According to learned potential, on a structure that it relaxed and DFT didn't, the (111) surface of FeNiPt2 (space group P4/mmm) has a C adsorption energy from a machine-learned potential (geometry optimized with that potential, not DFT) of 2.50 eV, an O adsorption energy from a machine-learned potential (geometry optimized with that potential, not DFT) of 0.45 eV and a MLIP-predicted adsorption energy difference (C minus O) at the MLIP-optimized geometry without DFT reoptimization of 2.05 eV.
According to learned potential, on a structure that it relaxed and DFT didn't, the (101) surface of NiRhGe2 (space group Pmn21) (slab: large) has a C adsorption energy from a machine-learned potential (geometry optimized with that potential, not DFT) of 3.21 eV, an adsorption energy of CH3 predicted by a machine-learned interatomic potential on its own optimized structure, with no DFT optimization of 0.08 eV and an adsorption energy difference (C minus CH3) from a machine-learning interatomic potential at its own optimized geometry without DFT reoptimization of 3.14 eV.
According to learned potential, on a structure that it relaxed and DFT didn't, the (110) surface of MgPt2Al (space group Fm-3m) (slab: large) has a C adsorption energy from a machine-learned potential (geometry optimized with that potential, not DFT) of 3.03 eV, an O adsorption energy from a machine-learned potential (geometry optimized with that potential, not DFT) of -0.17 eV and an adsorption energy of CO predicted by a machine-learned interatomic potential on its own optimized structure, with no DFT optimization of -0.81 eV.
According to learned potential, on a structure that it relaxed and DFT didn't, the (010) surface of Pd13Be11Ga2 (space group Cmmm) has a C adsorption energy from a machine-learned potential (geometry optimized with that potential, not DFT) of 4.61 eV, an adsorption energy of CH3 predicted by a machine-learned interatomic potential on its own optimized structure, with no DFT optimization of 0.73 eV and an adsorption energy difference (C minus CH3) from a machine-learning interatomic potential at its own optimized geometry without DFT reoptimization of 3.88 eV.
According to learned potential, on a structure that it relaxed and DFT didn't, the (110) surface of MoSi (space group P4/nmm) (slab: large) has a C adsorption energy from a machine-learned potential (geometry optimized with that potential, not DFT) of 1.67 eV, an O adsorption energy from a machine-learned potential (geometry optimized with that potential, not DFT) of -0.79 eV and a MLIP-predicted adsorption energy difference (C minus O) at the MLIP-optimized geometry without DFT reoptimization of 2.46 eV.
At the learned potential, on a structure that it relaxed and DFT didn't level, the (0001) surface of Pr2Ni15 (space group R-3m) shows a C adsorption energy from a machine-learned potential (geometry optimized with that potential, not DFT) of 2.10 eV, an O adsorption energy from a machine-learned potential (geometry optimized with that potential, not DFT) of 0.24 eV and a MLIP-predicted adsorption energy difference (C minus O) at the MLIP-optimized geometry without DFT reoptimization of 1.86 eV.
At the learned potential, on a structure that it relaxed and DFT didn't level, the (001) surface of Ta2Mo16H3Te24 (space group P-1) (slab: large) shows a C adsorption energy from a machine-learned potential (geometry optimized with that potential, not DFT) of 3.46 eV, an O adsorption energy from a machine-learned potential (geometry optimized with that potential, not DFT) of -0.41 eV and a MLIP-predicted adsorption energy difference (C minus O) at the MLIP-optimized geometry without DFT reoptimization of 3.87 eV.
At the learned potential, on a structure that it relaxed and DFT didn't level, the (10-11) surface of Pd3Se2 (space group R32) (slab: large) shows a C adsorption energy from a machine-learned potential (geometry optimized with that potential, not DFT) of 3.46 eV, an adsorption energy of CH3 predicted by a machine-learned interatomic potential on its own optimized structure, with no DFT optimization of 1.04 eV and an adsorption energy difference (C minus CH3) from a machine-learning interatomic potential at its own optimized geometry without DFT reoptimization of 2.42 eV.
According to learned potential, on a structure that it relaxed and DFT didn't, the (0001) surface of Ni8Ag5ZnIn16 (space group P3m1) (slab: large) has a C adsorption energy from a machine-learned potential (geometry optimized with that potential, not DFT) of 4.03 eV, an adsorption energy of CH3 predicted by a machine-learned interatomic potential on its own optimized structure, with no DFT optimization of 0.45 eV and an adsorption energy difference (C minus CH3) from a machine-learning interatomic potential at its own optimized geometry without DFT reoptimization of 3.58 eV.
At the learned potential, on a structure that it relaxed and DFT didn't level, the (012) surface of La3Zn3As3N2 (space group Pmmn) shows a C adsorption energy from a machine-learned potential (geometry optimized with that potential, not DFT) of 1.60 eV.
At the learned potential, on a structure that it relaxed and DFT didn't level, the (001) surface of Ni5AlSe (space group P4/mmm) (slab: large) shows a C adsorption energy from a machine-learned potential (geometry optimized with that potential, not DFT) of 1.69 eV, an O adsorption energy from a machine-learned potential (geometry optimized with that potential, not DFT) of 0.88 eV and a MLIP-predicted adsorption energy difference (C minus O) at the MLIP-optimized geometry without DFT reoptimization of 0.81 eV.
At the learned potential, on a structure that it relaxed and DFT didn't level, the (110) surface of Co3Al4 (space group Ia-3d) (slab: large) shows a C adsorption energy from a machine-learned potential (geometry optimized with that potential, not DFT) of 1.97 eV, an O adsorption energy from a machine-learned potential (geometry optimized with that potential, not DFT) of -1.53 eV and a MLIP-predicted adsorption energy difference (C minus O) at the MLIP-optimized geometry without DFT reoptimization of 3.50 eV.